When K2CaMgAs2 in P-4m2 is calculated with vdW-DF3-opt1, the volume is 28.7 Å³/atom.